compound & symmetry & case & functional & remark & (+/0) defect level above the top of the valence band [eV] & pressure coefficient of ε(+1/0) − EV [meV/GPa] & pressure dependence of the (+1/0) level depth below EC, d(EC − ET)/dP [meV/GPa] \\
\hline
monoclinic hafnium oxide & P21/c & F_O–Va_O, in its lowest form at each charge & r2SCAN meta-GGA & its two charges lie on unlike sites or axes; not checked against measurements & 4.16 & 8 & -3 \\